{"compound": "a-SiO₂ (4.1 OH/nm²)", "system": "reaction O-H* + MoO2Cl2 → O-MoO2Cl* + HCl at a full inhibitor layer of octylphosphonic acid (bound by OctPO3H2 + OH* → PC8H18O3* + H2O; 4.1 per nm²), less one molecule per cell,, 10 Pa gas pressure, 1.45 nm² cell", "method": "transition-state theory on rev-vdW-DF2//r2SCAN+rVV10", "remark": "not checked against measurements; from a constrained structure, not a true saddle; one patch of a glass that a learned potential made; the reference layer relaxed to a lower form; the slab has a lower form; the top may be a constrained point on the way into the layer; with estimated vibrations", "base-10 logarithm of the unimolecular rate constant from the adsorbed state in s⁻¹ at 400 °C": 10.1, "log10(k_rev/s⁻¹) at 400 °C": 11.6, "log10 of the reactive sticking coefficient at 400 °C": -5.0}
{"compound": "a-HfO₂ (6.7 OH/nm²)", "system": "reaction O-H* + Hf(OiPr)4 → O-Hf(OiPr)3* + iPrOH (Hf(OiPr)4 = tetraisopropoxohafnium) at a full inhibitor layer of (dimethylamino)trimethylsilane (bound by SiMe3(NMe2) + H* → SiC3H9* + C2H7N; 2.5 per nm²), 10 Pa gas pressure, 1.19 nm² cell", "method": "transition-state theory on optB88-vdW//r2SCAN+rVV10", "remark": "not checked against measurements; a surface atom is drawn up, over an unknown barrier; crowded by its periodic images; from a constrained structure, not a true saddle; one patch of a glass that a learned potential made; the top may be a constrained point on the way into the layer; with estimated vibrations", "base-10 logarithm of the unimolecular rate constant from the adsorbed state in s⁻¹ at 250 °C": 0.6}
{"compound": "bare W(110)", "system": "reaction [C4H9S]* + Ru(tmm)(CO)3 → [C4H9S]Ru(tmm)(CO)2* + CO (Ru(tmm)(CO)3 = tricarbonyl(trimethylenemethane)ruthenium) at a full inhibitor layer of butanethiol (bound by BuSH → C4H9S* + ½ H2; 6.1 per nm²), less one molecule per cell,, 1.48 nm² cell, gas at 10 Pa", "method": "transition-state theory on optB88-vdW//r2SCAN+rVV10", "remark": "not checked against measurements; from a constrained structure, not a true saddle; the reference layer relaxed to a lower form; the top may be a constrained point on the way into the layer; with estimated vibrations", "base-10 logarithm of the unimolecular rate constant from the adsorbed state in s⁻¹ at 250 °C": -11.0}
{"compound": "bare TiN(100) surface", "system": "reaction [C6H5O]* + Ru(tmm)(CO)3 → [C6H5O]Ru(tmm)(CO)2* + CO (Ru(tmm)(CO)3 = tricarbonyl(trimethylenemethane)ruthenium) at a full inhibitor layer of phenol (bound by phenol → C6H5O* + ½ H2; 5.6 per nm²), less one molecule per cell,, 10 Pa gas pressure, 1.78 nm² cell", "method": "transition-state theory on optB88-vdW//r2SCAN+rVV10", "remark": "not checked against measurements; from a constrained structure, not a true saddle; with estimated vibrations", "base-10 logarithm of the unimolecular rate constant from the adsorbed state in s⁻¹ at 250 °C": -60.1}